Relaxed structures from a DFT study of these cases:
- N on O's site with added H near the interface of amorphous Al2O3 on amorphous InGaZnO4
- N on O's site near the interface of amorphous Al2O3 on amorphous InGaZnO4

They can include metastable forms and reference structures, such as a clean host or a free molecule. Learned potentials proposed many of the starting structures, and made any amorphous part.

A periodic cell (Al52Ga20HIn20NO157Zn20, charge +1, net moment 1 μB), relaxed in r2SCAN:
271
Lattice="11 0 0 0 11 0 0 0 25.6374" pbc="T T T"
Ga 8.311 3.732 0.307
O 7.591 9.472 0.259
O 0.29 9.918 0.255
In 2.584 3.96 0.488
Zn 6.927 0.233 0.664
Zn 3.529 0.549 0.651
O 5.731 7.187 0.673
Ga 5.711 5.295 1.066
O 8.992 5.309 1.08
In 10.965 6.144 1.129
In 3.608 7.519 1.066
O 1.42 7.717 1.123
In 9.436 9.085 1.071
O 5.864 3.18 1.188
O 3.86 5.392 1.331
O 3.081 2.203 1.618
O 9.082 2.641 1.612
Zn 10.989 2.889 1.629
O 3.377 9.808 1.569
O 0.43 0.973 1.751
Zn 1.496 9.633 1.834
O 0.928 4.476 2.159
O 5.912 0.212 2.445
O 9.685 7.518 2.534
Ga 5.856 2.069 2.589
O 8.869 10.554 2.55
O 6.424 5.51 2.853
Zn 8.493 5.787 2.935
Ga 10.448 0.301 3.134
O 4.414 7.762 3.094
Ga 2.86 2.018 3.412
Zn 8.898 2.878 3.509
O 0.467 9.715 3.509
In 4.31 9.906 3.453
O 1.139 6.738 3.692
O 7.195 2.109 3.866
O 4.624 2.636 3.866
Zn 4.992 4.612 3.929
Ga 1.353 4.884 3.934
Ga 10.791 7.962 3.958
O 2.936 0.348 4.125
In 7.567 0.015 4.214
O 1.638 2.994 4.335
O 9.375 4.554 4.26
Zn 2.956 7.122 4.274
In 6.05 7.175 4.304
O 10.084 1.44 4.53
O 3.23 5.18 4.503
O 6.12 9.377 4.577
O 7.943 6.909 5.03
Zn 1.663 10.167 5.046
O 3.059 8.845 5.125
Ga 5.739 2.414 5.535
O 6.207 4.236 5.5
H 6.008 9.481 5.534
Zn 0.055 2.928 5.623
O 8.808 10.111 5.654
O 0.836 4.878 5.838
O 10.69 8.092 5.753
O 6.559 0.82 5.963
In 8.29 4.974 5.971
O 5.054 6.83 6.133
In 2.736 3.935 6.261
N 4.141 2.297 6.61
Zn 0.311 6.496 6.715
In 8.736 8.229 6.668
O 0.9 10.708 6.748
In 9.845 0.522 6.755
O 9.654 2.634 7.046
In 3.849 8.257 6.996
Zn 2.692 0.908 7.156
O 1.399 2.489 7.156
O 4.165 10.373 7.344
Zn 5.633 5.36 7.356
O 9.432 6.243 7.373
O 1.782 7.618 7.601
O 6.969 8.796 7.731
O 7.407 4.442 7.81
In 6.418 10.861 7.803
O 3.976 4.418 7.886
Ga 0.823 9.22 7.876
O 8.452 0.411 8.379
O 10.11 8.894 8.471
Ga 4.385 2.649 8.555
In 8.065 2.581 8.568
O 6.071 1.871 8.702
In 0.231 3.075 8.795
Zn 8.536 5.535 9.017
O 4.178 8.31 9.097
O 3.302 1.111 9.164
O 5.846 6.09 9.25
Ga 3.864 10.195 9.261
O 10.93 1.069 9.376
O 1.917 9.708 9.351
Zn 2.211 7.588 9.618
In 6.292 8.13 9.629
O 9.45 3.859 9.662
O 5.689 10.378 9.873
O 1.664 3.92 10.012
Zn 1.598 0.487 10.074
Ga 9.954 7.933 10.077
O 8.27 7.095 10.193
O 4.481 3.42 10.344
In 9.381 0.196 10.417
Ga 4.682 5.277 10.395
O 0.439 6.927 10.383
Zn 6.042 1.31 10.604
O 7.957 1.715 10.671
O 3.172 6.393 10.787
Ga 2.836 3.006 11.186
O 9.739 9.359 11.279
In 1.19 5.344 11.619
O 2.127 1.393 11.652
In 9.155 3.032 11.736
O 3.387 9.365 11.801
O 5.415 5.917 12.037
Zn 7.491 6.371 11.98
Ga 4.214 7.511 11.979
O 5.897 8.459 11.987
O 5.171 1.225 12.276
O 10.974 3.666 12.296
O 8.107 4.654 12.447
Zn 5.01 10.317 12.383
O 10.079 1.004 12.479
O 2.819 4.21 12.55
Ga 0.876 1.247 12.964
Ga 9.799 8.939 13.091
O 8.297 7.786 13.232
Ga 2.28 9.127 13.295
O 0.538 8.282 13.4
Zn 4.333 4.871 13.455
O 3.237 7.37 13.502
O 0.564 5.626 13.642
Ga 5.944 2.028 13.699
O 7.812 2.205 13.74
Ga 6.683 8.458 13.8
O 1.493 10.755 13.862
O 5.875 3.832 14.014
Al 0.051 4.008 14.1
Al 7.726 4.105 14.081
O 6.252 10.217 14.071
O 0.81 2.402 14.348
Al 0.635 7.003 14.646
O 9.505 9.992 14.563
In 9.308 1.105 14.783
O 9.405 3.826 14.856
O 7.44 5.617 15.054
O 3.099 9.261 15.083
O 5.715 7.633 15.236
O 4.113 5.713 15.333
Al 3.627 7.534 15.32
O 5.328 1.47 15.389
O 10.191 7.275 15.603
Al 1.921 10.463 15.607
O 1.963 6.793 15.739
Al 6.181 10.946 15.684
O 3.052 3.402 15.784
Al 5.806 5.733 15.848
O 0.664 4.266 16.009
Al 9.815 9.019 16.05
Al 1.381 2.516 16.071
Al 2.441 5.059 16.063
Al 8.633 6.522 16.054
O 7.83 0.328 16.221
O 2.234 1.006 16.295
O 8.168 8.286 16.337
Al 4.581 2.783 16.406
O 0.458 9.694 16.357
O 10.496 1.885 16.502
Al 9.777 3.585 16.679
O 5.72 4.134 16.78
O 5.52 9.77 16.804
Al 6.507 8.246 16.947
O 8.048 2.833 17.242
O 8.916 5.17 17.196
O 3.946 7.679 17.286
O 6.643 6.42 17.381
Al 7.258 4.352 17.63
O 2.723 10.184 17.708
Al 7.887 1.172 17.779
O 2.503 5.216 17.836
O 4.277 1.962 17.925
Al 4.176 9.325 17.852
O 1.525 2.599 18.041
Al 2.623 1.067 18.139
Al 0.979 9.603 18.07
Al 2.719 6.883 18.326
O 10.31 3.537 18.493
O 10.178 9.115 18.549
O 6.47 0.555 18.644
Al 10.869 1.805 18.634
O 1.367 7.967 18.554
Al 1.154 4.316 18.656
O 6.748 8.525 18.723
O 0.857 0.225 18.823
O 9.305 0.835 18.768
O 0.121 5.764 18.899
Al 9.454 5.069 19.215
Al 7.203 6.811 19.161
O 7.462 4.763 19.339
O 8.942 6.856 19.332
Al 10.694 7.46 19.275
Al 5.104 1.538 19.469
O 4.547 9.36 19.636
Al 9.469 10.316 19.654
Al 6.375 9.992 19.794
O 3.327 0.912 19.889
O 3.455 6.746 19.936
O 1.889 4.247 20.346
O 0.442 1.935 20.438
O 5.949 6.408 20.361
O 5.982 2.82 20.458
O 7.985 10.195 20.517
Al 0.968 0.216 20.709
Al 4.838 7.78 20.736
Al 6.155 4.641 20.794
O 5.559 0.372 20.881
O 9.766 4.725 20.943
O 2.067 9.775 20.854
Al 3.754 10.495 20.943
O 0.105 7.496 21.006
Al 2.953 5.486 21.061
O 10.441 10.379 21.081
Al 1.302 3.003 21.476
O 6.192 8.795 21.468
O 4.383 4.591 21.65
Al 6.596 1.67 21.814
Al 0.055 5.795 21.81
Al 1.666 8.184 21.771
O 3.613 8.237 22.01
Al 7.592 9.621 22.139
O 8.265 2.344 22.246
O 1.822 6.287 22.155
O 7.192 4.858 22.311
Al 8.878 4.192 22.388
O 0.993 0.493 22.525
O 2.698 2.467 22.506
O 0.429 3.975 22.631
O 3.868 10.935 22.766
Al 4.15 3.378 22.923
Al 10.61 10.25 22.866
O 6.995 0.111 23.015
O 9.061 9.081 22.994
O 5.61 2.391 23.138
O 9.798 5.942 23.102
Al 2.466 0.861 23.298
O 0.775 8.875 23.278
O 5.039 6.442 23.642
Al 4.163 7.915 23.632
Al 6.592 5.758 23.721
Al 5.355 10.832 23.74
Al 9.292 7.467 23.765
Al 8.7 1.709 23.861
O 9.999 0.525 24.193
O 9.312 3.536 24.206
O 7.598 7.159 24.21
Al 0.101 3.934 24.324
O 5.382 9.127 24.258
O 4.073 3.479 24.696
O 2.849 8.065 24.764
O 2.137 0.531 24.956
Al 5.721 2.638 25.03
Al 1.065 8.409 25.007
O 6.696 4.596 25.112
O 7.509 1.939 25.183
O 1.016 5.148 25.195
O 10.285 7.672 25.232
Al 6.577 8.22 25.209
O 5.208 0.795 25.252
O 0.578 2.578 25.346
Al 0.437 0.748 25.504

A periodic cell (Al52Ga20HIn20NO157Zn20, charge +1, net moment 1 μB), relaxed in r2SCAN:
271
Lattice="11 0 0 0 11 0 0 0 25.6374" pbc="T T T"
O 7.566 9.475 0.227
O 0.28 9.909 0.246
Ga 8.292 3.704 0.284
In 2.564 3.947 0.448
Zn 6.913 0.239 0.649
Zn 3.546 0.528 0.644
O 5.706 7.179 0.656
O 8.976 5.281 1.047
In 9.407 9.095 1.035
Ga 5.701 5.289 1.061
In 10.935 6.123 1.097
In 3.573 7.472 1.066
O 1.389 7.696 1.114
O 5.862 3.209 1.171
O 3.844 5.358 1.302
O 3.06 2.194 1.597
O 9.062 2.633 1.615
Zn 10.964 2.878 1.627
O 3.321 9.838 1.621
O 0.415 0.961 1.753
Zn 1.454 9.601 1.843
O 0.913 4.464 2.154
O 5.838 0.264 2.349
O 9.607 7.487 2.48
O 8.829 10.553 2.515
Ga 5.85 2.097 2.571
O 6.421 5.553 2.854
Zn 8.452 5.728 2.896
Ga 10.401 0.286 3.118
O 4.336 7.669 3.073
Ga 2.877 2.139 3.377
In 4.332 9.814 3.431
Zn 8.863 2.848 3.517
O 0.406 9.689 3.494
O 1.092 6.737 3.68
O 4.628 2.707 3.85
O 7.176 2.059 3.851
Ga 1.328 4.894 3.925
Ga 10.687 7.904 3.893
Zn 5.019 4.697 3.974
O 3.061 0.439 4.204
In 7.419 10.897 4.168
O 9.367 4.537 4.251
Zn 2.931 7.095 4.287
In 6.091 7.303 4.304
O 1.628 3.002 4.356
O 10.114 1.457 4.511
O 3.206 5.164 4.503
O 6.05 9.371 4.473
H 3.463 0.652 5.065
O 7.979 6.919 5.054
O 2.99 8.857 5.097
Zn 1.283 9.657 5.272
Ga 5.748 2.433 5.53
O 6.226 4.237 5.514
Zn 0.022 3.019 5.637
O 8.81 10.072 5.55
O 10.748 8.166 5.698
O 0.833 4.931 5.842
O 6.591 0.864 5.958
In 8.311 4.989 5.98
O 5.032 6.823 6.097
In 2.725 3.942 6.264
In 9.767 0.593 6.556
N 4.113 2.235 6.594
Zn 0.343 6.564 6.738
In 8.713 8.257 6.651
O 0.833 10.736 6.819
In 3.918 8.332 6.936
O 9.607 2.685 6.994
O 1.354 2.549 7.182
Zn 2.557 0.95 7.277
O 4.105 10.428 7.338
Zn 5.64 5.397 7.363
O 9.469 6.321 7.383
O 1.741 7.744 7.617
In 6.368 10.823 7.711
O 4.002 4.394 7.845
O 7.428 4.491 7.818
O 7.017 8.796 7.803
Ga 0.802 9.329 8.065
O 8.441 0.427 8.211
Ga 4.407 2.645 8.548
In 8.061 2.59 8.547
O 10.078 9.016 8.631
O 6.088 1.863 8.695
In 0.224 3.075 8.861
Zn 8.577 5.54 9.03
O 4.177 8.338 9.047
O 3.287 1.143 9.2
O 5.839 6.11 9.255
Ga 3.865 10.222 9.268
O 10.96 1.088 9.495
O 1.941 9.753 9.47
Zn 2.269 7.568 9.587
O 9.431 3.829 9.669
In 6.29 8.136 9.671
O 5.697 10.383 9.823
O 1.694 3.923 10.022
In 9.345 10.981 10.092
Zn 1.614 0.504 10.224
O 8.297 7.067 10.233
Ga 9.97 7.902 10.171
O 4.508 3.439 10.329
Ga 4.718 5.285 10.434
O 0.479 6.92 10.374
Zn 6.118 1.248 10.593
O 8.055 1.557 10.624
O 3.215 6.419 10.793
Ga 2.88 3.018 11.195
O 9.76 9.375 11.326
In 1.211 5.344 11.631
O 2.181 1.429 11.748
In 9.179 2.876 11.783
O 3.407 9.382 11.838
Zn 7.547 6.311 12.01
Ga 4.236 7.53 11.999
O 5.912 8.488 11.967
O 5.455 5.939 12.061
O 5.207 1.238 12.251
O 10.958 3.698 12.28
O 8.113 4.562 12.415
Zn 5.005 10.34 12.436
O 2.867 4.255 12.526
O 10.115 1.054 12.737
Ga 0.929 1.275 13.069
Ga 9.813 8.964 13.141
O 8.319 7.772 13.231
Ga 2.296 9.131 13.327
O 0.556 8.288 13.42
Zn 4.346 4.904 13.48
O 3.259 7.367 13.518
Ga 5.936 2.047 13.696
O 0.611 5.631 13.666
O 7.795 2.197 13.755
Ga 6.706 8.451 13.788
O 1.534 10.759 13.913
O 5.877 3.848 14.03
Al 0.066 4.019 14.08
Al 7.747 4.082 14.074
O 6.261 10.208 14.069
O 0.98 2.528 14.353
O 9.502 9.951 14.636
Al 0.657 7.01 14.67
In 9.31 1.076 14.795
O 9.435 3.822 14.848
O 7.47 5.607 15.042
O 3.147 9.263 15.099
O 5.741 7.628 15.227
Al 3.66 7.535 15.335
O 5.319 1.464 15.378
O 4.134 5.72 15.355
O 10.219 7.259 15.636
Al 1.972 10.459 15.652
Al 6.185 10.946 15.677
O 3.078 3.428 15.828
Al 5.835 5.715 15.841
O 1.989 6.808 15.762
Al 1.416 2.541 16.093
O 0.67 4.287 16.092
Al 2.457 5.075 16.092
Al 8.652 6.511 16.057
Al 9.844 8.996 16.125
O 7.824 0.328 16.224
O 2.263 1.021 16.309
Al 4.599 2.781 16.413
O 8.187 8.261 16.363
O 0.503 9.675 16.367
O 10.535 1.886 16.477
Al 9.819 3.589 16.672
O 5.749 4.12 16.778
O 5.538 9.767 16.802
Al 6.519 8.237 16.943
O 8.075 2.821 17.24
O 8.926 5.159 17.199
O 3.97 7.683 17.301
O 6.648 6.41 17.377
Al 7.281 4.333 17.63
O 2.745 10.185 17.701
Al 7.895 1.167 17.778
O 4.299 1.958 17.93
O 2.529 5.228 17.863
Al 4.202 9.328 17.857
Al 2.643 1.074 18.145
O 1.542 2.596 18.062
Al 1.007 9.6 18.076
Al 2.739 6.894 18.338
O 10.318 3.526 18.499
O 10.174 9.105 18.504
Al 10.883 1.8 18.634
Al 1.155 4.322 18.635
O 1.379 7.969 18.575
O 6.482 0.548 18.65
O 6.747 8.518 18.723
O 0.87 0.216 18.825
O 9.32 0.822 18.753
O 0.118 5.765 18.881
Al 9.459 5.063 19.208
Al 7.206 6.803 19.153
O 7.468 4.756 19.336
O 8.944 6.853 19.332
Al 10.696 7.452 19.266
Al 5.117 1.531 19.47
O 4.556 9.361 19.641
Al 9.476 10.302 19.637
Al 6.383 9.987 19.794
O 3.342 0.907 19.89
O 3.462 6.755 19.951
O 1.876 4.256 20.341
O 0.44 1.922 20.441
O 5.987 2.819 20.448
O 5.954 6.406 20.359
O 7.996 10.184 20.51
Al 0.968 0.207 20.709
Al 4.846 7.778 20.746
Al 6.157 4.639 20.781
O 2.069 9.771 20.847
O 5.573 0.369 20.886
O 9.771 4.721 20.937
Al 3.755 10.488 20.943
O 0.106 7.488 20.998
Al 2.951 5.484 21.056
O 10.447 10.356 21.066
Al 1.298 3.004 21.463
O 6.198 8.795 21.474
O 4.38 4.583 21.635
Al 6.6 1.673 21.8
Al 0.058 5.788 21.806
Al 1.668 8.178 21.762
O 3.612 8.25 22.011
Al 7.599 9.621 22.134
O 8.267 2.337 22.227
O 1.825 6.287 22.157
O 7.191 4.853 22.298
Al 8.874 4.185 22.376
O 0.988 0.476 22.527
O 2.69 2.457 22.491
O 0.431 3.97 22.625
O 3.866 10.937 22.757
Al 4.144 3.366 22.899
Al 10.61 10.236 22.857
O 7.013 0.114 23.018
O 9.064 9.073 22.987
O 5.612 2.393 23.119
O 9.794 5.933 23.095
Al 2.461 0.855 23.295
O 0.775 8.864 23.271
O 5.031 6.449 23.62
Al 4.151 7.92 23.633
Al 6.58 5.755 23.703
Al 5.357 10.837 23.723
Al 8.683 1.685 23.841
Al 9.279 7.457 23.752
O 9.993 0.515 24.187
O 9.306 3.518 24.189
O 7.585 7.157 24.197
Al 0.085 3.92 24.312
O 5.366 9.134 24.252
O 4.059 3.471 24.67
O 2.841 8.065 24.775
O 2.137 0.529 24.957
Al 5.713 2.65 25.008
Al 1.051 8.401 25
O 6.682 4.59 25.084
O 5.194 0.81 25.221
O 7.5 1.942 25.168
O 0.999 5.14 25.176
O 10.268 7.668 25.219
Al 6.556 8.213 25.194
O 0.575 2.573 25.345
Al 0.436 0.739 25.502

A periodic cell (Al52Ga20HIn20NO157Zn20, charge +1, net moment 1 μB), relaxed in r2SCAN:
271
Lattice="11 0 0 0 11 0 0 0 25.6374" pbc="T T T"
O 7.608 9.462 0.241
Ga 8.292 3.751 0.329
O 0.301 9.908 0.278
In 2.593 3.936 0.481
Zn 6.961 0.243 0.589
Zn 3.564 0.469 0.629
O 5.721 7.189 0.672
Ga 5.725 5.3 1.087
O 9.012 5.301 1.141
In 3.591 7.477 1.083
O 1.407 7.698 1.146
In 9.444 9.046 1.081
O 5.916 3.197 1.155
In 10.984 6.123 1.195
O 3.869 5.361 1.316
O 3.39 9.739 1.543
O 3.123 2.158 1.551
O 9.066 2.62 1.598
Zn 10.969 2.885 1.636
O 0.453 0.977 1.768
Zn 1.514 9.608 1.86
O 0.97 4.423 2.194
O 5.875 0.203 2.286
Ga 5.781 2.029 2.505
O 8.901 10.555 2.492
O 9.731 7.528 2.597
O 6.448 5.531 2.868
Zn 8.523 5.777 3.014
Ga 10.469 0.266 3.129
O 4.351 7.647 3.117
Ga 2.898 1.987 3.34
In 4.356 9.808 3.421
Zn 8.842 2.798 3.49
O 0.511 9.717 3.552
O 1.135 6.671 3.739
O 7.141 1.945 3.805
O 4.619 2.693 3.774
O 3.014 0.307 4.017
Zn 5.052 4.631 3.973
Ga 1.407 4.812 3.971
Ga 10.862 7.976 4.018
In 7.502 10.781 4.095
O 9.399 4.434 4.267
Zn 2.949 7.064 4.334
In 6.127 7.266 4.292
O 1.695 2.886 4.365
O 10.088 1.431 4.506
O 6.083 9.352 4.472
O 3.261 5.104 4.572
O 8.03 6.812 5.003
Zn 1.767 10.311 5.072
O 3.003 8.819 5.163
Ga 6.107 2.326 5.437
O 6.335 4.153 5.476
O 8.851 9.883 5.466
Zn 0.073 2.902 5.652
O 0.899 4.745 5.844
O 10.822 8.023 5.854
In 8.358 4.895 5.992
O 7.212 0.973 6.116
N 4.344 1.965 6.143
O 5.141 6.708 6.098
In 2.855 3.67 6.204
H 4.148 0.959 6.261
In 9.588 0.523 6.483
In 8.792 8.101 6.644
O 0.686 10.658 6.644
Zn 0.397 6.323 6.742
In 4.028 8.233 6.887
O 9.708 2.61 7.081
O 4.575 10.284 7.177
O 1.436 2.495 7.262
Zn 5.662 5.255 7.346
O 9.509 6.126 7.385
O 1.858 7.48 7.557
Ga 0.751 9 7.55
In 6.622 10.708 7.684
O 4.098 4.137 7.811
O 7.43 4.394 7.837
O 7.126 8.659 7.777
Zn 1.68 0.73 8.018
O 8.629 0.342 8.385
O 10.147 8.793 8.437
In 8.081 2.513 8.536
O 6.086 1.779 8.659
Ga 4.436 2.587 8.736
In 0.242 3.096 8.89
Zn 8.548 5.491 9.033
O 4.202 8.307 9.021
O 2.01 9.815 8.973
Ga 4.022 10.22 8.964
O 3.389 1.063 9.109
O 5.859 6.054 9.244
Zn 2.287 7.572 9.498
O 0.345 1.048 9.582
In 6.307 8.091 9.615
O 9.445 3.807 9.697
O 5.798 10.284 9.779
O 1.681 4.008 10.043
Ga 9.988 7.912 10.054
O 8.31 7.046 10.223
In 9.606 0.196 10.325
O 4.472 3.433 10.441
Ga 4.724 5.267 10.414
O 0.518 6.979 10.386
Zn 6.209 1.069 10.575
O 8.055 1.625 10.614
Zn 1.993 10.995 10.586
O 3.224 6.412 10.757
Ga 2.792 3.084 11.243
O 9.787 9.355 11.244
In 1.143 5.399 11.638
O 3.069 9.653 11.742
O 2.221 1.46 11.776
In 9.14 2.972 11.765
Zn 7.565 6.357 12.008
Ga 4.22 7.394 12.011
O 5.687 8.548 12.03
O 5.453 5.906 12.073
O 5.236 1.202 12.204
O 10.969 3.66 12.301
Zn 4.812 10.355 12.406
O 10.103 0.998 12.456
O 8.113 4.625 12.453
O 2.776 4.309 12.595
Ga 0.863 1.313 12.983
Ga 9.744 8.993 13.06
O 8.202 7.873 13.174
Ga 2.174 9.181 13.317
O 0.464 8.312 13.422
Zn 4.343 4.806 13.491
O 3.18 7.489 13.461
O 0.442 5.67 13.628
Ga 5.962 1.979 13.667
O 7.827 2.19 13.716
Ga 6.592 8.523 13.783
O 1.398 10.803 13.917
O 5.877 3.786 14
Al 0.008 4.036 14.107
Al 7.705 4.106 14.087
O 6.173 10.274 14.082
O 0.773 2.444 14.376
O 9.451 10.017 14.549
Al 0.56 7.026 14.654
In 9.306 1.119 14.81
O 9.369 3.83 14.873
O 7.403 5.648 15.03
O 3.048 9.305 15.085
O 5.669 7.679 15.233
O 4.09 5.757 15.295
Al 3.589 7.581 15.309
O 5.309 1.502 15.378
O 10.132 7.296 15.623
Al 1.879 10.501 15.644
O 1.931 6.817 15.692
Al 6.148 10.979 15.705
O 3.035 3.443 15.777
Al 5.778 5.787 15.846
O 0.639 4.308 16.007
Al 9.769 9.048 16.033
Al 1.359 2.559 16.086
Al 2.412 5.095 16.054
Al 8.566 6.554 16.081
O 7.806 0.347 16.229
O 2.218 1.052 16.304
O 8.124 8.334 16.332
Al 4.563 2.813 16.395
O 0.401 9.73 16.373
O 10.475 1.911 16.52
Al 9.743 3.606 16.692
O 5.693 4.18 16.766
O 5.476 9.803 16.815
Al 6.473 8.293 16.953
O 8.013 2.846 17.246
O 8.876 5.186 17.192
O 3.907 7.705 17.277
O 6.637 6.463 17.361
Al 7.228 4.364 17.633
O 2.679 10.209 17.691
Al 7.866 1.187 17.79
O 2.475 5.252 17.825
O 4.264 1.996 17.919
Al 4.131 9.349 17.858
O 1.503 2.638 18.046
Al 2.602 1.102 18.142
Al 0.936 9.629 18.085
Al 2.695 6.91 18.337
O 10.28 3.562 18.497
O 1.341 7.99 18.548
O 6.446 0.569 18.639
Al 10.846 1.834 18.649
O 10.158 9.14 18.584
Al 1.13 4.35 18.66
O 6.72 8.549 18.725
O 0.836 0.256 18.83
O 9.283 0.862 18.78
O 0.091 5.791 18.888
Al 9.429 5.093 19.224
Al 7.18 6.838 19.164
O 7.438 4.791 19.333
O 8.918 6.879 19.335
Al 10.672 7.483 19.285
Al 5.092 1.561 19.466
O 4.515 9.377 19.634
Al 9.449 10.346 19.674
Al 6.348 10.011 19.803
O 3.311 0.935 19.876
O 3.431 6.768 19.939
O 1.863 4.277 20.348
O 0.425 1.962 20.445
O 5.986 2.835 20.446
O 5.924 6.426 20.355
O 7.961 10.214 20.519
Al 0.946 0.239 20.72
Al 4.816 7.798 20.746
Al 6.139 4.657 20.795
O 5.537 0.392 20.872
O 9.76 4.743 20.944
O 2.045 9.794 20.851
Al 3.73 10.52 20.937
O 0.097 7.508 21.011
Al 2.937 5.506 21.067
O 10.419 10.409 21.098
Al 1.288 3.026 21.485
O 6.173 8.813 21.459
O 4.368 4.601 21.628
Al 6.601 1.68 21.812
Al 0.046 5.811 21.822
Al 1.653 8.203 21.785
O 3.593 8.25 22.02
Al 7.581 9.626 22.14
O 8.274 2.357 22.249
O 1.81 6.302 22.167
O 7.186 4.876 22.302
Al 8.873 4.216 22.397
O 0.984 0.515 22.529
O 2.69 2.485 22.502
O 0.42 3.994 22.646
O 3.85 10.948 22.749
Al 4.147 3.395 22.911
Al 10.601 10.265 22.883
O 6.97 0.111 22.994
O 9.053 9.09 22.993
O 5.617 2.427 23.112
O 9.778 5.957 23.099
Al 2.459 0.878 23.302
O 0.764 8.888 23.29
O 5.027 6.439 23.615
Al 4.142 7.905 23.642
Al 6.586 5.772 23.718
Al 5.338 10.822 23.715
Al 9.279 7.48 23.776
Al 8.73 1.743 23.868
O 10.003 0.531 24.206
O 9.314 3.555 24.218
O 7.582 7.178 24.201
Al 0.101 3.938 24.344
O 5.361 9.125 24.256
O 4.081 3.493 24.678
O 2.826 8.029 24.771
O 2.141 0.52 24.954
Al 5.723 2.642 25.001
Al 1.054 8.396 25.024
O 6.72 4.628 25.109
O 5.199 0.81 25.197
O 7.509 1.942 25.153
O 1.009 5.142 25.23
O 10.28 7.659 25.241
Al 6.564 8.229 25.214
O 0.579 2.57 25.352
Al 0.452 0.737 25.526
